Simulation summary

We ran r²SCAN on monoclinic Mo₂Ta₂C₃ (C2/m) and found that its Mo-site bond length averaged over the 4 nearest neighbours is 2.143 Å.